Computed values

* OH-terminated amorphous SiO2 (4.1 OH nm⁻²), full inhibitor layer of isopropanol (bound by iPrOH → C3H7O* + H*, opening a bond of the surface), lateral cell area 1.45 nm², 1.4 molecules per square nanometre: r2SCAN+rVV10 (remark: one more molecule would fit; one patch of a glass that a learned potential made; sensitive to the site; the slab has a lower form; this layer may not form) mean d(O-Si) of the bonds to the surface 1.61 Å, average Bader partial charge of the largest surface-bound fragment of a molecule -0.80 e, change in the cell's dipole moment from the uninhibited surface (positive if its positive end points outward) 0.14 e Å